With r2SCAN+rVV10, we obtain for Nb(111) on top of cubic HfO₂(111) (remark: this method failed a lab check: work of separation) a work of separation of 1.54 J/m².
With r2SCAN+rVV10, we obtain for cubic GaN(110) on top of MgWO₄(010) a work of separation of 0.81 J/m², a shortest distance across of 2.02 Å and an interface dipole of 0.64 eV.
Calculations on AgMg(110) on YB6(111) (calcium hexaboride structure) with r2SCAN+rVV10 yield a work of separation of 1.54 J/m², a work of adhesion (at most twice the metal's surface energy) of 1.54 J/m², a contact angle of 66 degrees and a spacing of 1.76 Å.
With r2SCAN+rVV10, we obtain for Hf₅Si₃(101̄0) on top of δ-NbN(100) a work of separation of 3.34 J/m², a shortest distance across of 2.09 Å and a contact potential of 0.55 eV.